Simulation summary

r²SCAN+rVV10 run on (100) BaTb2S4 surface (Pnma, no. 62), top layer Ba, then S finished: Δz of surface Ba (positive away from the slab center) = -0.30 Å
hybrid DFT (HSE06) run on diamond cubic Si, substitutional Ga paired with substitutional In (GaSi–InSi) finished: binding energy of the complex (E_F at the VBM, positive = bound) = 0.98 eV, binding energy of the complex (E_F at midgap, positive = bound) = -0.02 eV, binding energy of the complex (E_F at the CBM, positive = bound) = -0.63 eV, binding energy of the complex (neutral pair from neutral constituents, positive = bound) = 0.98 eV
hybrid DFT (HSE06) run on α-GaN, substitutional F impurity at the N site paired with a substitutional O impurity at the N site (FN–ON) (remark: shallow levels aren't counted) finished: maximum stable defect charge q = 3 e, lower limit of the stable charge-state range = 1 e
r²SCAN+rVV10 with HSE06 band edges run on stibnite Sb2S3 (Pnma, no. 62), substitutional Cl impurity at the S site (ClS), 4c position, (x, y, z) = (0.38, 0.25, 0.56), growth chemical potentials minimizing the defect's E_form finished: energy of formation for net charge +1 with the electron chemical potential at the VBM = -0.83 eV, energy of formation for net charge 0 with the electron chemical potential at the VBM = 0.91 eV, energy of formation for net charge -1 with the electron chemical potential at the VBM = 1.99 eV
r²SCAN+rVV10 run on Ga2SnTe (I-42d), (110) surface, ending in half a plane of Ga2SnTe over Ga2SnTe and Ga2SnTe finished: vacuum work function = 4.71 eV
DFT (r2SCAN) run on β-Si3N4, substitutional C impurity at the N site paired with a substitutional Hf impurity at the Si site (CN–HfSi) finished: energy of the lowest-lying structure found with net charge -1 and pair distance 3.11 Å, referenced to the closest pair = -1.04 eV, energy of the lowest-lying structure found with net charge -1 and pair distance 3.3 Å, referenced to the closest pair = -0.77 eV, energy of the lowest-lying structure found with net charge -1 and pair distance 3.38 Å, referenced to the closest pair = -0.38 eV, energy of the lowest-lying structure found with net charge -1 and pair distance 3.58 Å, referenced to the closest pair = -0.30 eV
r²SCAN+U run on LuV0.5Ni0.5O3 (Pnma, no. 62), chemically disordered alloy finished: mixing energy = -98.6 meV/atom, interaction parameter of mixing Ω_mix = -1.972 eV per shared site, spin magnetisation per atom = 0.30 μB/atom, ρ_calc = 8.57 g/cm³, deviation from Vegard's law, (V − V_Vegard)/V_Vegard = 1.4 %
hybrid DFT (HSE06) run on zincite (ZnO), substitutional Ag impurity at the Zn site paired with a Zn vacancy defect (AgZn–VZn) finished: binding energy of the complex (Ag_Zn[0] + Vac_Zn[1+] ⇌ (Ag_Zn-Vac_Zn)[1+], positive = bound) = 0.51 eV, binding energy of the complex (Ag_Zn[0] + Vac_Zn[0] ⇌ (Ag_Zn-Vac_Zn)[0], positive = bound) = 0.65 eV, binding energy of the complex (Ag_Zn[0] + Vac_Zn[1-] ⇌ (Ag_Zn-Vac_Zn)[1-], positive = bound) = 0.68 eV, binding energy of the complex (Ag_Zn[0] + Vac_Zn[2-] ⇌ (Ag_Zn-Vac_Zn)[2-], positive = bound) = 0.56 eV, binding energy of the complex (Ag_Zn[1-] + Vac_Zn[2-] ⇌ (Ag_Zn-Vac_Zn)[3-], positive = bound) = -0.66 eV
DFT (r2SCAN) run on Zn2(BO3)(OH) (P2_1, no. 4), (001)-oriented surface, top layer H, then O finished: Δz of surface H (positive away from the slab center) = -0.66 Å
r²SCAN+rVV10 run on CdZnSe2 (Pmn2_1, no. 31), excess electron self-trapped as a small polaron (remark: no self-trapped carrier was found) finished: E_trap = 0.00 eV
DFT (r2SCAN) run on α-quartz SiO2 (P3_221, no. 154), substitutional C impurity at the O site paired with a substitutional Hf impurity at the Si site (CO–HfSi) finished: binding energy of the complex (C_O[0] + Hf_Si[0] ⇌ (C_O-Hf_Si)[0], positive = bound) = -0.50 eV
r²SCAN+rVV10 run on (110) C8H9CoNO6 surface (P-1, no. 2), top layer H (out of HON), then 2 H (out of 3 H), H (out of 3 H), ON (out of HON) and 2 H finished: surface energy = 0.23 J/m²